Simulation summary

Q: What does PET-OMat-S+D3(BJ) (machine-learned potential) give for W2SeTe3 (space group P3m1, no. 156) (P3m1-ordered, unlike-pair fraction 20%)?
A: The volume per atom is 23.3 Å3/atom.

Q: What does rev-vdW-DF2 give for Ti2VWSi8 (space group C222)?
A: The E_f is -0.46 eV per atom.

Q: What does GFN1-xTB (tight binding) give for tungsten vanadium sulfide (W3VS8) (space group Pmm2, no. 25)?
A: The lowest optical phonon frequency at Γ (imaginary shown as negative) is 20.10 1/cm.

Task: estimate the r2SCAN result for zinc indate (space group Pnma, no. 62).
Answer: volume per atom 12.9 Å3/atom

Task: estimate the SevenNet-l3i5 (machine-learned potential) result for vacancy-ordered double perovskite Cs2MoCl6 (space group Fm-3m).
Answer: isotropic aggregate VP 2.219 km/s, polycrystalline transverse sound velocity 1.130 km/s and ΘD (elastic) 117.6 K

Q: What does MACE-MPA-0 (machine-learned potential) give for barium lead tin oxide (BaPbSn2O6) (space group Pmm2, no. 25)?
A: The volume per atom is 14.5 Å3/atom.

Task: estimate the PBE result for the Ir-Co compound IrCo2 (space group P-3m1, no. 164) (under an applied pressure of 5 GPa) (remark: not the ground state).
Answer: magnetic moment per atom 1.10 μB per atom

Task: estimate the PW91 result for the Ru-Co-Al compound RuCoAl2 (space group I4/mmm, no. 139) (+2% uniaxial deformation along [100]) (remark: doubtful).
Answer: density of states within about 0.2 eV of the Fermi energy 0.540 states/eV per atom

Task: estimate the LDA result for Y2Pt2O7 (space group Fd-3m).
Answer: ρ 8.891 g/cm³, mean NN distance 2.046 Å, lattice parameter a 10.05 Å and average distance from the Pt site to its 6 nearest neighbors 1.997 Å

Q: What does WC give for zinc telluride (space group Cmcm, no. 63)?
A: The density of states within about 0.4 eV of the Fermi energy is 0.288 states/eV per atom.

Task: estimate the PBE result for theta-alumina (biaxially strained by +1.5% in the (001) plane).
Answer: calculated band gap Eg 4.31 eV
In the lab, unstrained Al2O3 (θ, C2/m) shows a band gap of 7.4 eV.

Task: estimate the HSE06 result for Ge9Si (space group I-4m2, no. 119) ((001) in-plane biaxial strain of +2.4%, no out-of-plane cell relaxation).
Answer: calculated band gap Eg 0.45 eV